r²SCAN+rVV10 run on Bi2Sb3 (Cm) finished: DOS(E_F) (with SOC) = 0.04 per eV per atom
DFT (r2SCAN) run on Sn3InY2 (Cmmm, no. 65) finished: DOS(E_F) (with SOC) = 0.42 per eV per atom
DFT (r2SCAN) run on Sn7Co2Sc3 (Cmmm, no. 65) finished: DOS(E_F) (with SOC) = 0.57 per eV per atom
DFT (r2SCAN) run on TaNb14Ga (P4/mmm) finished: DOS(E_F) (with SOC) = 1.25 per eV per atom
r²SCAN+rVV10 run on YLaTeS (R3m, no. 160) finished: DOS(E_F) (with SOC) = 0.13 per eV per atom
r²SCAN+rVV10 run on Sn5TlBr12 (C2/m, no. 12) finished: DOS(E_F) (with SOC) = 0.31 per eV per atom
DFT (r2SCAN) run on Hf4C2AsS (P-6m2) finished: DOS(E_F) (with SOC) = 0.31 per eV per atom
DFT (r2SCAN) run on Pt4MnSr2Si3 (P-4m2, no. 115) finished: DOS(E_F) (with SOC) = 0.38 per eV per atom
DFT (r2SCAN) run on ZnRu5Hf2B2 (P4/mbm, no. 127) finished: DOS(E_F) (with SOC) = 0.70 per eV per atom, atomisation energy per atom including spin-orbit effects = 6.24 eV/atom
r²SCAN+rVV10 run on ThCeLi2Te4 (P2/m, no. 10) finished: DOS(E_F) (with SOC) = 0.56 per eV per atom
r²SCAN+rVV10 run on Au2Ba2AsP (P-6m2, no. 187) finished: DOS(E_F) (with SOC) = 0.06 per eV per atom
DFT (r2SCAN) run on SnPtGd (P-62m, no. 189) finished: DOS(E_F) (with SOC) = 0.29 per eV per atom
r²SCAN+rVV10 run on AuBa4S3 (Pmmm, no. 47) finished: DOS(E_F) (with SOC) = 0.37 per eV per atom
DFT (r2SCAN) run on Li4Tl3Sn (I4/mmm) finished: DOS(E_F) (with SOC) = 0.20 per eV per atom
DFT (r2SCAN) run on ScK2Te3O12 (R-3m, no. 166) finished: DOS(E_F) (with SOC) = 0.30 per eV per atom
DFT (r2SCAN) run on Pd2ThEu (P21/m, no. 11) finished: DOS(E_F) (with SOC) = 0.95 per eV per atom
r²SCAN+rVV10 run on Th6As2P3S (C2/m) finished: DOS(E_F) (with SOC) = 0.53 per eV per atom
DFT (r2SCAN) run on Ir2Zr2Ca (I4/mmm, no. 139) finished: DOS(E_F) (with SOC) = 0.65 per eV per atom, atomisation energy per atom including spin-orbit effects = 5.98 eV/atom
DFT (r2SCAN) run on SnPdCoTi (F-43m, no. 216) finished: DOS(E_F) (with SOC) = 0.50 per eV per atom
DFT (r2SCAN) run on Pd8BBi2 (C2/m, no. 12) finished: DOS(E_F) (with SOC) = 0.38 per eV per atom
DFT (r2SCAN) run on Pd5Cu6Au (Cmmm) finished: DOS(E_F) (with SOC) = 0.24 per eV per atom
DFT (r2SCAN) run on Ir3Y2Ge5 (Ibam, no. 72) finished: DOS(E_F) (with SOC) = 0.33 per eV per atom
DFT (r2SCAN) run on Cu5Pt6Ti (Cmmm, no. 65) finished: DOS(E_F) (with SOC) = 0.40 per eV per atom, atomisation energy per atom including spin-orbit effects = 4.99 eV/atom
r²SCAN+rVV10 run on Bi3Pt2Ca2 (C2/m, no. 12) finished: DOS(E_F) (with SOC) = 0.52 per eV per atom